{"compound": "Si(100)-(2×1), with one H on each dimer atom", "system": "reaction Si-H* + SiMe3(OEt) → Si-SiMe3* + EtOH (ligand exchange on a hydrogen-ended surface), 1.18 nm² cell", "method": "rev-vdW-DF2//r2SCAN+rVV10", "remark": "not checked against measurements", "activation barrier (from the adsorbed state) [eV]": 1.89, "transition-state energy (relative to the separated reactants) [eV]": 1.49, "reverse barrier (from the adsorbed products) [eV]": 1.21, "overall barrier (largest rise from any state to a later one, desorption included) [eV]": 1.89}